We ran HSE06 with spin-orbit coupling on In2AlAs3 in Cmc21 and found that its calculated band-gap energy is 1.14 eV.
When SnTcO4 in I41md is calculated with HSE06 hybrid DFT, the calculated band-gap energy is 2.26 eV.
We ran HSE06 hybrid DFT on orthorhombic Mn₂O₆Si in Pnnm and found that its calculated band-gap energy is 2.56 eV.
When monoclinic FeLa₂MoO₆ in P2₁/c is calculated with HSE06 hybrid DFT, the calculated band-gap energy is 1.39 eV. As measured, LaFe0.5Mo0.5O3 (alloy, orthorhombic perovskite, Pbnm, Pnma) has an optical gap of 2.03 eV (ceramic, 298 K, direct allowed transition, diffuse reflectance).
We ran HSE06 hybrid DFT on AlRuO4 in I41md and found that its calculated band-gap energy is 1.48 eV.
We ran HSE06 hybrid DFT on Fe4OTe5 in Pmc21 and found that its calculated band-gap energy is 1.03 eV.
We ran HSE06 hybrid DFT on cubic silver antimony sulfide in Fd3̄m and found that its calculated band-gap energy is 0.92 eV. In experiments on AgSbS2 (phase not stated), the band gap is 1.73 eV.
When rock-salt barium telluride is calculated with HSE06 hybrid DFT, the calculated band-gap energy is 2.31 eV.
When monoclinic MoO₅Zn₂ in C2 is calculated with HSE06 hybrid DFT, the calculated band-gap energy is 3.09 eV.
We ran HSE06 hybrid DFT on monoclinic O₅Sc₂Se in P2₁/c and found that its calculated band-gap energy is 5.83 eV.
We ran HSE06 with spin-orbit coupling on ZnIn2As2Te in Imm2 and found that its calculated band-gap energy is 0.71 eV.
When Bi2ZnTiO6 in Cm is calculated with r2SCAN+D4, the calculated band-gap energy is 3.31 eV.
When monoclinic zirconium molybdate in C2/m is calculated with HSE06 hybrid DFT, the calculated band-gap energy is 4.28 eV.
When tetragonal BaInKO₄Zn in I4̄ is calculated with r2SCANh, the calculated band-gap energy is 3.13 eV.
When rhombohedral ordered ZnTe₀.₅Se₀.₅ in R3m is calculated with HSE06 hybrid DFT, the calculated band-gap energy is 1.55 eV. When ZnTe0.5Se0.5 (alloy, F-43m) is measured, the band gap is 2.12 eV.
When trigonal CY₅ in P3̄m1 is calculated with r2SCAN meta-GGA, the calculated band-gap energy is 0.00 eV.